Simulation summary

* La2IrPd in Fm-3m, No. 225, (110) surface plane, film 7.6 angstroms in thickness: rev-vdW-DF2 (remark: doubtful) density of states within about 0.2 eV of the Fermi energy 0.631 states/eV per atom
* Ta5W3 in P4/mmm, (110) surface, 4.6 Å film: r2SCAN theoretical band gap 0.0 eV
* triiron silicide in Fm-3m, No. 225: r2SCAN density of states within about 0.4 eV of the Fermi energy 0.751 states/eV per atom, DOS spin polarization near E_F -44.05 %, maximum local spin moment 2.610 Bohr magnetons; vs measured: ordered moment 2.15 μB (Cu2MnAl type, for Fe, Fe II site)
* HfZrCS in P-3m1, No. 164, neutral Hf vacancy, 32-site supercell: optB88-vdW density of states within about 0.4 eV of the Fermi energy 0.263 states/eV per atom